Calculated properties

- solute Zn at the coherent Ir(111)/Ru(0001) heterointerface, one solute per 0.77 nm² of interface, lattice-matched at 1:1 surface cells with a 0° twist, mismatch strain of 0.5% and 0.5% taken up by Ru: r2SCAN meta-GGA (remark: not checked against measurements; an idealized interface, with no sites tried inside the Ru; the conductor would break within itself first) E(solute on Ru fracture surface) − E(substitutional solute in bulk Ir) -0.17 eV